Q: What does r2SCAN give for ErAlGe in #63?
A: The electron occupation of the 4p subshell per germanium atom is 3.0 and the mean energy of the filled germanium 4p states measured from the Fermi level is -3.08 eV.

Q: What does r2SCAN+rVV10 give for AuBi2Te in #166?
A: The electron occupation of the 5s subshell per tellurium atom is 1.9, the mean energy of the filled tellurium 5s states measured from the Fermi level is -11.30 eV, the electron occupation of the 5p subshell per tellurium atom is 4.2 and the mean energy of the filled tellurium 5p states measured from the Fermi level is -2.89 eV.

Q: What does r2SCAN give for NaLiGa2Si4O12 in #5?
A: The electron occupation of the 2p subshell per oxygen atom is 5.1 and the centroid of the occupied O 2p PDOS (E_VBM = 0) is -2.53 eV.

Task: estimate the r2SCAN result for Ba3Rh3In in #63.
Answer: electron occupation of the 5p subshell per indium atom 2.2 and mean energy of the filled indium 5p states measured from the Fermi level -2.29 eV

Q: What does r2SCAN give for Y3Pt4Al7 in C2/m?
A: The electron occupation of the 4d subshell per yttrium atom is 2.1, the mean energy of the filled yttrium 4d states measured from the Fermi level is -2.66 eV, the electron occupation of the 5d subshell per platinum atom is 9.0, the mean energy of the filled platinum 5d states measured from the Fermi level is -4.02 eV, the electron occupation of the 3p subshell per aluminum atom is 2.2 and the mean energy of the filled aluminum 3p states measured from the Fermi level is -3.44 eV.

Task: estimate the r2SCAN+U result for Rb2NpF8 in #139.
Answer: electron occupation of the 2p subshell per fluorine atom 5.4 and centroid of the occupied F 2p PDOS (E_VBM = 0) -2.23 eV

Q: What does r2SCAN+rVV10 give for C20H10CoN12 in #2?
A: The electron occupation of the 1s subshell per hydrogen atom is 0.7 and the centroid of the occupied H 1s PDOS (E_VBM = 0) is -6.76 eV.

Task: estimate the r2SCAN+rVV10 result for Cs2AgGdBr6 in #225.
Answer: electron occupation of the 5p subshell per cesium atom 6.0, centroid of the occupied Cs 5p PDOS (E_VBM = 0) -7.29 eV, electron occupation of the 4d subshell per silver atom 9.9, centroid of the occupied Ag 4d PDOS (E_VBM = 0) -1.97 eV, electron occupation of the 5d subshell per gadolinium atom 1.8 and electron occupation of the 4f subshell per gadolinium atom 7.1